Simulation summary

| crystal | symmetry | system | functional | remark | result |
|---|---|---|---|---|---|
| barium nickel tetrafluoride | Cmc21 | - | r²SCAN+U and HSE06 | - | static dielectric constant 10 |
| rubidium bisulfate | P21/c | - | DFT-r2SCAN | - | phonon contribution to the Helmholtz free energy (T = 50 K) 114 meV/atom; phonon contribution to the Helmholtz free energy (T = 100 K) 111 meV/atom; phonon contribution to the Helmholtz free energy (T = 200 K) 97 meV/atom; phonon contribution to the Helmholtz free energy (T = 298 K) 77 meV/atom; phonon contribution to the Helmholtz free energy (T = 600 K) -14 meV/atom; phonon contribution to the Helmholtz free energy (T = 1000 K) -182 meV/atom |
| cubic UNi2Sn | - | - | DFT-r2SCAN | In frozen waves, with the same functional and other k-points, the mode nearest to the one at 71 cm⁻¹ lies at 58, so that frequency is doubtful | centre wavenumber of the strongest Raman band 71 cm^-1 |
| BiCuS | P1 | at T = 300 K | DFT-r2SCAN | - | intragrain lattice thermal conductivity along a for a grain size of 100 nm 1.3 W m-1 K-1; intragranular κ_lat along the b axis (grain size 100 nm) 0.88 W m-1 K-1; c-axis lattice thermal conductivity of a single 100 nm grain 0.44 W m-1 K-1 |